Q: What does rVV10 give for Hf2SnPtSe8 (P3m1) (on the lattice of Hf2SnPtS8) (remark: without LO-TO splitting)?
A: The highest optical phonon frequency at Γ is 261 cm^-1.

Q: What does r²SCAN give for Sc2GaN3 (P2_1/m)?
A: The calculated Eg (direct) is 1.236 eV.